Simulation summary

SrLaRh2In4 (Amm2) / r²SCAN / formation energy: -0.69 eV per atom